First-principles data

Co6Ge4Sc (P-6m2, no. 187) was studied in DFT (r2SCAN), where its distance between the nearest cobalt and germanium atoms equals 2.30 angstrom and its distance between the nearest scandium and germanium atoms equals 2.86 angstrom.
Within DFT (r2SCAN), AuInMnPd (F-43m, no. 216) is found to have a distance between the nearest manganese and gold atoms of 2.81 angstrom, a distance between the nearest manganese and palladium atoms of 2.81 angstrom and a distance between the nearest palladium and indium atoms of 2.81 angstrom.
Nd5Bi3 (P63/mcm) was studied in r2SCAN+rVV10, where its distance between the nearest neodymium and bismuth atoms equals 3.20 angstrom and its shortest Nd–Nd bond length equals 3.27 angstrom.
AgGaSc4Zn2 (R-3m, no. 166) was studied in DFT (r2SCAN), where its distance between the nearest scandium and gallium atoms equals 2.87 angstrom, its distance between the nearest scandium and zinc atoms equals 2.88 angstrom and its distance between the nearest scandium and silver atoms equals 2.92 angstrom.
Within r2SCAN+U+rVV10, potassium hexachloromolybdate(IV) (C2/m, no. 12) is found to have a distance between the nearest molybdenum and chlorine atoms of 2.37 angstrom and a distance between the nearest potassium and chlorine atoms of 3.18 angstrom.
Within r2SCAN+rVV10, AsCl6K2Rb (R3, no. 146) is found to have a distance between the nearest arsenic and chlorine atoms of 2.47 angstrom, a distance between the nearest potassium and chlorine atoms of 3.07 angstrom and a distance between the nearest rubidium and chlorine atoms of 3.12 angstrom.
AlSn4 (P2/c, no. 13) was studied in DFT (r2SCAN), where its distance between the nearest aluminum and tin atoms equals 2.87 angstrom.
Al6Ca10N30Si13 (P1, no. 1) was studied in DFT (r2SCAN), where its distance between the nearest silicon and nitrogen atoms equals 1.64 angstrom, its distance between the nearest aluminum and nitrogen atoms equals 1.78 angstrom and its distance between the nearest calcium and nitrogen atoms equals 2.19 angstrom.
O6Sr2TaTl (P21/c, no. 14) was studied in DFT (r2SCAN), where its distance between the nearest tantalum and oxygen atoms equals 1.99 angstrom, its distance between the nearest thallium and oxygen atoms equals 2.25 angstrom and its distance between the nearest strontium and oxygen atoms equals 2.49 angstrom.
Within DFT (r2SCAN), BLa2Pd8 (Amm2, no. 38) is found to have a distance between the nearest palladium and boron atoms of 2.04 angstrom, a shortest Pd–Pd bond length of 2.66 angstrom and a distance between the nearest lanthanum and palladium atoms of 2.94 angstrom.
Within r2SCAN+rVV10, CsH4Rb3 (I4/mmm, no. 139) is found to have a distance between the nearest rubidium and hydrogen atoms of 2.89 angstrom and a distance between the nearest cesium and hydrogen atoms of 3.03 angstrom.
DyVB4 (Pbam) was studied in DFT (r2SCAN), where its shortest B–B bond length equals 1.76 angstrom, its distance between the nearest vanadium and boron atoms equals 2.28 angstrom and its distance between the nearest dysprosium and boron atoms equals 2.62 angstrom.
Within r2SCAN+rVV10, Ba2ClCsS4Sn (P21/c, no. 14) is found to have a distance between the nearest tin and sulfur atoms of 2.37 angstrom, a distance between the nearest barium and sulfur atoms of 3.14 angstrom, a distance between the nearest barium and chlorine atoms of 3.20 angstrom and a distance between the nearest cesium and sulfur atoms of 3.50 angstrom.
IO2PdRb5 (P4/mmm, no. 123) was studied in r2SCAN+rVV10, where its distance between the nearest palladium and oxygen atoms equals 2.07 angstrom, its distance between the nearest rubidium and oxygen atoms equals 2.66 angstrom and its distance between the nearest rubidium and iodine atoms equals 3.92 angstrom.
Within DFT (r2SCAN), Fe5Co (P-3m1) is found to have a shortest Fe–Fe bond length of 2.45 angstrom and a distance between the nearest iron and cobalt atoms of 2.46 angstrom.
Ba2F8KLa (I-4m2, no. 119) was studied in DFT (r2SCAN), where its distance between the nearest lanthanum and fluorine atoms equals 2.45 angstrom, its distance between the nearest barium and fluorine atoms equals 2.66 angstrom and its distance between the nearest potassium and fluorine atoms equals 2.72 angstrom.
Within DFT (r2SCAN), AgK2 (P6/mmm, no. 191) is found to have a shortest K–K bond length of 3.39 angstrom and a shortest Ag–Ag bond length of 3.82 angstrom.
Ir3La2RhSi4 (P-4m2, no. 115) was studied in DFT (r2SCAN), where its distance between the nearest iridium and silicon atoms equals 2.41 angstrom, its distance between the nearest rhodium and silicon atoms equals 2.41 angstrom and its distance between the nearest lanthanum and silicon atoms equals 3.21 angstrom.
Ga5LaNi2 (Immm, no. 71) was studied in DFT (r2SCAN), where its distance between the nearest nickel and gallium atoms equals 2.27 angstrom and its distance between the nearest lanthanum and nickel atoms equals 3.27 angstrom.
Within DFT (r2SCAN), Cu2GaZn (Fm-3m, no. 225) is found to have a distance between the nearest copper and gallium atoms of 2.55 angstrom and a distance between the nearest copper and zinc atoms of 2.55 angstrom.
F12HgK2Zn3 (C2/m, no. 12) was studied in DFT (r2SCAN), where its distance between the nearest zinc and fluorine atoms equals 1.91 angstrom, its distance between the nearest mercury and fluorine atoms equals 2.06 angstrom and its distance between the nearest potassium and fluorine atoms equals 2.86 angstrom.
Within DFT (r2SCAN), F6K2NaRu (P21/c, no. 14) is found to have a distance between the nearest ruthenium and fluorine atoms of 1.98 angstrom, a distance between the nearest sodium and fluorine atoms of 2.21 angstrom and a distance between the nearest potassium and fluorine atoms of 2.73 angstrom.
Within DFT (r2SCAN), Rh6Si4Sr (P-6m2, no. 187) is found to have a distance between the nearest rhodium and silicon atoms of 2.43 angstrom and a distance between the nearest strontium and rhodium atoms of 3.09 angstrom.
Ba3YRh2O9 (P-3m1) was studied in DFT (r2SCAN), where its distance between the nearest rhodium and oxygen atoms equals 1.94 angstrom, its distance between the nearest yttrium and oxygen atoms equals 2.20 angstrom and its distance between the nearest barium and oxygen atoms equals 2.86 angstrom.